DFT results

r²SCAN run on Hf2VCrSi2 [P-4m2] finished: bulk modulus = 137 GPa
r²SCAN run on YTh3C4 [R-3m] finished: bulk modulus = 135 GPa
r2SCAN+rVV10 run on Zn4Sb2Te3 [I41/amd] finished: bulk modulus = 51 GPa
r2SCAN+rVV10 run on AgBe2AlO4 [P-3m1] finished: bulk modulus = 202 GPa
r2SCAN+rVV10 run on Pb6Y2HfSn2Te13 [P-1] finished: bulk modulus = 34 GPa
r2SCAN+rVV10 run on Ba2CuSi [R3m] finished: bulk modulus = 13 GPa
r2SCAN+U run on CuAl2O4 [Imma] finished: bulk modulus = 218 GPa
r2SCAN+D4 run on LiH2AsO4 [C2] finished: bulk modulus = 37 GPa
r²SCAN run on HfCo5 [F-43m] finished: bulk modulus = 180 GPa
r²SCAN run on AlNbO4 [I4_1md] finished: bulk modulus = 229 GPa
r²SCAN run on Ni2TiSn [P4/mmm] finished: bulk modulus = 143 GPa
r2SCAN+U run on Ca3CrO5 [P4/nmm] finished: bulk modulus = 107 GPa
r2SCAN+rVV10 run on Zn2(OH)3Cl [Pnma] finished: bulk modulus = 64 GPa
r²SCAN run on Na2Ge3P3 [C2/m] finished: bulk modulus = 34 GPa
r²SCAN run on ScFe3Si2 [P6/mmm] finished: bulk modulus = 151 GPa
PBEsol run on Zr3TaN4 [Pm-3m] finished: bulk modulus = 290 GPa
r²SCAN run on BaMn3Co8Ge3As2 [P-4m2] finished: bulk modulus = 97 GPa
r²SCAN run on Sc2MoSi2 [Immm] finished: bulk modulus = 126 GPa
r2SCAN+U run on Ba10CoMo9O40 [I-4] finished: bulk modulus = 64 GPa
r2SCAN+rVV10 run on GeNb2Mo2S8 [P21/c] finished: bulk modulus = 70 GPa
r²SCAN run on LuRu2P2 [I4/mmm] finished: bulk modulus = 190 GPa
r²SCAN run on MgHgS2 [I-42d] finished: bulk modulus = 59 GPa
r2SCAN+rVV10 run on Cd16TeS15 [Im-3m] finished: bulk modulus = 84 GPa
r2SCAN+rVV10 run on RbYTi2O6 [P4/mmm] finished: bulk modulus = 90 GPa
PBEsol run on Sc2Ni2Cu5 [C2/m] finished: bulk modulus = 145 GPa
r2SCAN+U run on KMoO2 [R-3m] finished: bulk modulus = 108 GPa
r²SCAN run on Ca2ZnN2 [I4/mmm] finished: bulk modulus = 88 GPa
r²SCAN run on Y4N2Te3 [C2/m] finished: bulk modulus = 57 GPa
r²SCAN run on MgHf16Ni31Al16 [I-43m] finished: bulk modulus = 169 GPa
r²SCAN run on ZrO2 [Pca2_1] finished: bulk modulus = 206 GPa [measured: ZrO2 (ZrO2 type, 7-coordinated, P21/c): bulk modulus = 210 GPa]
r2SCAN+rVV10 run on Ca2GaSbO6 [R3] finished: bulk modulus = 148 GPa
r²SCAN run on Na2WO4 [P-1] finished: bulk modulus = 41 GPa